Simulation summary

Crystal, Symmetry, System, Theory, Result
Ti₈CO₄, No. 115, -, DFT (r2SCAN), cell parameter a 4.228 Å; lattice parameter c 8.377 Å
Hf3ZrS5Te3, P3m1, -, r2SCAN+D3(BJ)-ATM, density of states within about 0.4 eV of the Fermi energy 0.200 states/eV per atom
Zr6CoGa2, P-62m, "Ta substituting for Zr (14-fold site), 16.7% Ta", DFT (PBEsol), density of states within about 0.4 eV of the Fermi energy 0.996 states/eV per atom
MgTi₂Ga₂, No. 127, -, DFT (PBEsol), atomic volume 16.5 Å³/atom